Calculated properties

hcp Sn (P63/mmc), at 4.5 GPa / PBE (remark: without LO-TO splitting) / ω_max(Γ) 122 cm⁻¹ [measured: Sn (β-Sn, I41/amd): highest zone-centre phonon 126.6 cm⁻¹ (Γ5 mode, zero-pressure value of fit to pressure data, Raman spectroscopy)]
MoSi3C4 (P3m1) / PBEsol / V/N 10.9 A^3/atom